Crystal, Case, Method, Remark, "Initial-state energy relative to an isolated neutral dangling bond, gas-phase H₂ and a hole at the valence-band maximum of Si₀.₅Ge₀.₅ [eV]"
"Ge dangling bond with mixed back-bonding (two Si, one Ge) near SiO₂-covered relaxed Si₀.₅Ge₀.₅(001)", "0.5 Å into the Si0.5Ge0.5 from interface 2, total charge +1, reaction: Ge-H + H in a bond of the channel → bare Ge + H2", DFT-HSE06, one path at one site in one model; the reactants have a lower arrangement; this method missed its lab check, 0.20